ZnTa2O6 (Imm2) by DD-RSH-CAM → computed band gap 5.5 eV [measured: ZnTa2O6 (Pbcn): band gap = 4.36 eV]
LaYPt2 (Amm2), +1.6% biaxial strain in the (001) plane by HSE06 → volume 24 Å³/atom
IrNiCu4 (P4/mmm) by HSEsol+SOC → volume 12 Å³/atom
Ca3SnF2 (Cmcm), +1.6% biaxial strain in the (001) plane by r2SCAN → lowest optical phonon at the zone centre (negative if imaginary) 56.52 cm⁻¹, mean electronic relative permittivity 9.142, long-wavelength refractive index (mean over directions) 3.023
CaAuAg (Imma) by PBEsol → formation energy -0.5 eV/atom
SnGe4Si7 (P3m1) by PBEsol → bulk modulus 78 GPa
HgCu4 (I4/m) by PBEsol → density of states within about 0.2 eV of the Fermi level 0.286 states/eV per atom
BaCaMg6La4 (I4/mmm) by MS0 → formation energy -0.1 eV/atom